Simulation summary

Compound & Symmetry & System & Functional & Result \\
\hline
monoclinic Bi$_4$Sb$_2$Te$_9$ & C2/m & -4.5% uniaxial strain along [010] & PBE+D3(BJ) & longest Te–X distance (X = first-shell neighbor) 3.228 angstrom; mean transverse strain ε$_{trans}$ 1.475 % \\
orthorhombic Cd$_2$HgSTe$_2$ & Imm2 & - & r2SCAN meta-GGA & longest Te–X distance (X = first-shell neighbor) 2.822 angstrom \\